Simulation summary

crystal, space group, case, method, remark, longitudinal speed of sound in a polycrystal [km/s], transverse speed of sound in a polycrystal [km/s], elastic Debye temperature [K], experiment
cubic ordered GaSb0.25As0.75, #215, constrained to the In4SbAs3 lattice, DFT-r2SCAN, -, 3.607, 2.542, 263.7, -
rock-salt AgBr, Fm-3m, started as rocksalt, DFT-PBEsol, -, 3.123, 1.245, 148.0, "longitudinal speed of sound = 2.9 km/s, Debye temperature = 150 K"
B2 TaMo, -, -, PET-MAD-S 1.6 (machine-learned potential), -, 4.560, 2.361, 307.4, -
cubic NbW, #221, -, PET-OMat-S (machine-learned potential), -, 4.738, 2.044, 266.7, -
hexagonal ordered Si0.5Ge0.5, #194, -, DFT-r2SCAN, -, 5.201, 2.682, 342.0, -
cubic Ba2YPaO6, #225, -, MACE-MPA-0 (machine-learned potential), -, 5.486, 3.019, 385.9, -
L12 ScGa3, Pm-3m, -, DFT-r2SCAN, -, 4.697, 2.613, 337.2, -
rock salt VN, -, -, MACE-MPA-0 (machine-learned potential), -, 8.060, 3.832, 630.7, "Debye temperature = 420 K (B1, calorimetric, computed per mole of metal atoms, not per mole of all atoms, low-temperature specific heat)"
cubic Pb2TiMnO6, #225, -, SevenNet-l3i5 (machine-learned potential), not the ground state, 5.456, 2.978, 428.7, -
MgSnO3, Pm-3m, -, MACE-MPA-0 (machine-learned potential), -, 7.472, 4.080, 575.9, -
cubic RuAl, #221, constrained to the NiAl lattice, PET-OMat-S (machine-learned potential), -, 7.662, 4.030, 585.8, -
body-centered cubic Nb, -, -, GFN1-xTB (tight binding), -, 4.269, 2.090, 261.5, "longitudinal speed of sound = 5068 m/s, or 5.068 km/s (293 K), transverse speed of sound = 2100 m/s, or 2.1 km/s (bcc), Debye temperature = 277 K (from elastic constants, T to 0 K)"
fluorite-type CoSi2, -, -, PET-OMat-S (machine-learned potential), -, 7.572, 4.015, 570.9, Debye temperature = 510 K
cubic SnSTe, #216, constrained to the MoSTe lattice, CHGNet 0.3.0 (machine-learned potential), -, 4.554, 0.790, 95.38, -
cubic ordered Ba0.5Sr0.5Ge3, #225, -, PET-MAD-S 1.6 (machine-learned potential), -, 3.919, 2.256, 260.8, -
Ti3Cu, Pm-3n, -, DFT-PBEsol, -, 6.085, 3.210, 433.5, -